- Cs3Ca2Cl7 (I4/mmm, tetragonal): r2SCAN+rVV10 volume 33.1 Å³/atom